Simulation summary

| Compound | Symmetry | Case | Functional | Remark | Result | experimental value |
|---|---|---|---|---|---|---|
| β-Sn | I41/amd | +1% uniaxial strain along [001], other dimensions held | DFT (LDA) | without LO-TO splitting | highest Γ-point phonon frequency 129 1/cm | unstrained Sn (β-Sn, I41/amd): highest zone-centre phonon = 132.5 cm⁻¹ (Γ5 mode, neutron scattering) |
| Ag8Al | I4/mmm, no. 139 | (110) in-plane biaxial strain of +1.5% | DFT (LDA) | - | theoretical electronic band gap 0.00 eV | - |
| P2Te2O7 | C2/m, no. 12 | - | hybrid DFT (HSE06) | - | formation energy -1.02 eV/atom | - |
| RbI2 | I4/mmm | - | GW (G0W0@r2SCAN) | - | theoretical electronic band gap 3.90 eV | - |